{"compound": "PtCd2", "space_group": "Cmcm", "method": "DFT-LDA", "remark": "doubtful: it includes the strain energy of another functional's geometry", "E_f [eV atom⁻¹]": -0.21}